DFT results

GGA-PBE run on rhombohedral CrCl3 (R-3c) finished: ΔH_f = -1.04 eV/atom [measured: CrCl3 (phase not stated): formation enthalpy -556.5 kJ/mol, or -1.442 eV/atom (298 K)]
HSE06 run on orthorhombic LiBO2 (Pmc21) finished: ΔH_f = -2.41 eV/atom [measured: LiBO2 (P21/c): formation enthalpy -1032.2 kJ/mol (298.15 K)]
r²SCAN run on Sr3N2 (Immm) finished: ΔH_f = -0.59 eV/atom [measured: Sr3N2 (phase not stated): formation enthalpy -93.4 kcal/mol, or -0.81 eV/atom (298 K)]
r²SCAN run on tetragonal Ce3PaSc2 (I41/amd), no spin finished: ΔH_f = 0.13 eV/atom
r2SCAN+U run on monoclinic Co3TeO6 (C2/c) finished: ΔH_f = -1.30 eV/atom
r2SCAN+rVV10 run on tetragonal Sr2MgO2Cl2 (I4/mmm) finished: ΔH_f = -2.99 eV/atom
GGA-PBE run on orthorhombic YNiGa2 (Cmcm) finished: ΔH_f = -0.66 eV/atom
HSE06 run on hexagonal LaGdF6 (P-6m2) finished: ΔH_f = -4.25 eV/atom
rev-vdW-DF2 run on rhombohedral GeSiHF7 (R3m) finished: ΔH_f = -2.39 eV/atom
r²SCAN run on Na2Fe2TeSe3 (C2) finished: ΔH_f = -0.69 eV/atom
GGA-PBE run on tetragonal Sc2Rh5GaB2 (P4/mbm) finished: ΔH_f = -0.89 eV/atom
GGA-PBE run on monoclinic CrMo2O6 (P21/c) finished: ΔH_f = -1.93 eV/atom
GGA-PBE run on orthorhombic Pr4SbO4I (Cmmm) finished: ΔH_f = -2.66 eV/atom
r²SCAN run on hexagonal Ho6IrAu2 (P-62m) finished: ΔH_f = -0.73 eV/atom
GGA-PBE run on ScFeGe (P-62m) finished: ΔH_f = -0.56 eV/atom
r2SCAN+U run on CoCl2 (Fd-3m) finished: ΔH_f = -1.06 eV/atom [measured: CoCl2 (CdCl2 type, R-3m): formation enthalpy -313 kJ/mol]
r2SCAN+rVV10 run on tetragonal La2ZrN2S2 (I4/mmm) finished: ΔH_f = -2.19 eV/atom
r2SCAN+rVV10 run on monoclinic Co2NBr (C2) finished: ΔH_f = 0.01 eV/atom
r²SCAN run on monoclinic CaLa2MgAl2 (C2/m) finished: ΔH_f = -0.28 eV/atom
r2SCAN+rVV10 run on cubic RbLi2Sb (Fm-3m) finished: ΔH_f = -0.55 eV/atom
r2SCAN+rVV10 run on hexagonal PbCdSe2 (P63mc), no spin finished: ΔH_f = -0.65 eV/atom
r²SCAN run on CaFeO(AsO4) (C2/c) finished: ΔH_f = -2.08 eV/atom
r2SCAN+rVV10 run on monoclinic CuAuSeS3 (P21/m) finished: ΔH_f = -0.10 eV/atom
r²SCAN run on monoclinic SrPbLu2O6 (P21) finished: ΔH_f = -2.83 eV/atom